Calculated properties

rock-salt CaO supercell with 4 of its 16 Ca atoms replaced by Zn, one quasi-random atomic arrangement, lattice vectors frozen at their stress-free values, symmetry P1, pseudo-cubic axes a, b, c from shortest to longest, one domain at 0 K; r2SCAN+rVV10 with PBEsol's Born charges and ε∞ (remark: not checked against measurements; functionals give different space groups; its force constants are noisier than usual); induced polarization along the a axis at 1 MV/cm for the softer field polarity 3.31 μC/cm2; energy-storage density W at E = 1 MV/cm (E ∥ a, softer sense) 1.58 J/cm³
perovskite KNbO3, (111) film at +2% biaxial strain, space group Cm, pseudocubic axes a ≤ b ≤ c, single domain at 0 K and fixed strain; DFT-PBEsol (remark: the same calculation in r2SCAN+rVV10 missed its lab check; the cell is polar, so this may be a frozen ferroelectric's response; r2SCAN+rVV10 missed a lab check of how strain shifts anatase's soft mode); field-induced polarization perpendicular to the film at 1 MV/cm, for the softer field polarity 2.71 μC/cm2; energy stored per unit volume at a through-thickness field of 1 MV/cm of the softer polarity 1.35 J/cm³